RuZr7Sc in R3, #146, (11-23) facet
functional: r²SCAN
surface energy γ: 1.71 J m-2